crystal	symmetry	theory	volume [Å³/atom]
RbCrS2	R3m, #160	HSE12	22